Formula & Space group & System & Theory & Remark & Result \\
\hline
CaIn2SrCl6 & R3 & - & r2SCAN meta-GGA & - & volume 32.0 Å³ per atom \\
CoAg2Cu & P4/mmm, No. 123 & lattice fixed to that of CoPt2Cu & DFT-LDA & - & net magnetization 0.40 μB/atom \\
MgZn4S3Se2 & Imm2 & - & WC & doubtful: it includes the strain energy of another functional's geometry & ΔEf -0.85 eV atom⁻¹ \\
cobalt(II) niobate & C2/m, No. 12 & - & PBEsol+SOC & - & maximum local spin moment 2.605 μ_B; highest atom-resolved orbital moment mL in absolute value 0.230 μ_B \\